Computed values

r2SCAN+rVV10 run on CuGaICl₃ in P1 finished: electron m* at 11° relative to [110] = 0.40 m0, electron m* at 11° relative to the a–b plane normal = 0.59 m0, conduction-band effective mass along the [11̄0] axis = 0.71 m0
r2SCAN+rVV10 run on C₃₂H₃₂N₂O₂ in P1̄ finished: electron effective mass m_e* along the b direction = 0.40 m0, electron effective mass at 8° from the c axis = 22 m0
DFT-r2SCAN run on Ni₂AuGa₂ in P4/mbm finished: Ga 4p orbital occupancy per atom = 2.5, occupied Ga 4p band center relative to the Fermi level = -4.33 eV
DFT-r2SCAN run on Nb₂Fe₃Ge in R3̄m finished: plasma energy = 2.69 eV, Fermi velocity v_F (rms) = 1.89 ×10⁵ m/s, ρλ = 14.0 ×10⁻¹⁶ Ω m², ħω_p,min = 2.56 eV, Drude plasma energy (maximum over directions) = 2.92 eV, best-axis ρλ = 11.2 ×10⁻¹⁶ Ω m²
r2SCAN+rVV10 run on C₁₄H₈Mn₂N₁₂W in P1̄ finished: theoretical minimum direct band gap = 2.11 eV, theoretical electronic band gap E_g with SOC included = 2.11 eV
DFT-r2SCAN run on CoIr in I4₁/amd finished: mean Bader atomic volume of cobalt = 9.7 Å³, mean Bader atomic volume of iridium = 15.6 Å³
DFT-r2SCAN run on Mg₃RuPd₂Sn₃ in P6̄2m finished: Ru 4d orbital occupancy per atom = 7.7, occupied Ru 4d band center relative to the Fermi level = -2.30 eV, Pd 4d orbital occupancy per atom = 9.5, occupied Pd 4d band center relative to the Fermi level = -3.32 eV, Sn 5s orbital occupancy per atom = 1.5, occupied Sn 5s band center relative to the Fermi level = -7.84 eV
DFT-r2SCAN run on Rh6Zn5Si in Immm finished: B_0 = 205 GPa